DFT results

Compound  Symmetry  Case  Method  Calculated band gap [eV]  experiment
BiSb3O8  C2  -  PBEsol+D3(BJ)  2.49  -
ordered Ba0.5Ca0.5N6  Pm  -  MVS  4.41  -
ZnPbSn2S2Se2  P2/m  -  r2SCAN  0.00  -
rhombohedral KNbO3  R3m  -  PBEsol  2.18  -
MgAg2SiSe4  I-42m  +3% uniaxial strain along [001]  PBEsol  0.67  -
NBT (NaBiTi2O6)  Imm2  on the lattice of NaBiHf2O6  sX-LDA  4.06  unstrained Na0.5Bi0.5TiO3 (alloy, R3c): optical gap 3.03 eV (ceramic, UV-visible)
Ca2Sb  P4/nmm  -  HISS  0.00  -
Ca2Au2SeTeF2  P4mm  -  PBEsol  0.26  -
dihafnium nitride (Hf2N)  Pnnm  -  MS0  0.00  -
V5Mo2  I4/mmm  -  HSE03  0.00  -
tantalum monosulfide (TaS)  P-6m2  -  HSE12  0.00  -
Zn5Ag  P4/mmm  -  r2SCAN+SOC  0.00  -
ordered Sc0.75Al0.25N  Cmmm  -1.5% biaxial strain in the (001) plane, other dimensions held  mTASK  1.10  -
Sb3Se2  I4/mmm  -  vdW-DF-cx  0.00  -
MgLa2HfO6  R3  -  HSE06  6.33  -
RuRhAu2  F222  -  HSE06  0.00  -
Mg3Cd2ZnS6  P-4m2  -  HSE06  3.31  -
PtFe3  R-3m  -  HSE12s  0.00  -
SrGa2  I41/amd  -  HSE06  0.00  -
ordered InAs0.2Sb0.8  I-4  -  HSE12  0.45  -
VGa3  I4/mmm  -  HSE06  0.00  -
WNbC2  R3m  -  HSE06  0.00  -
C15 NbCr2  Fd-3m  +1.5% biaxial strain in the (001) plane  r2SCAN+rVV10  0.00  -
CoSnSi  P21/m  -  AM05  0.00  -